a-InGaZnO$_4$ at a low density of 5.53 g/cm³, Ga atom (bonded to 4 O; to 5 O without the defect; 2.24 Å from the defect) at an O vacancy (charge +2; the missing O was bonded to 2 Ga and 3 Zn; nearest metals Zn at 2.1 Å, Ga at 2.2 Å, Zn at 2.4 Å, Zn at 2.4 Å and Ga at 2.8 Å) by r²SCAN (remark: such values missed their lab check; a learned potential made the glass; includes a lasting rearrangement of the glass) → ⁷¹Ga quadrupole coupling C_Q (eQV_zz/h) -17.3 MHz, EFG tensor asymmetry 0.69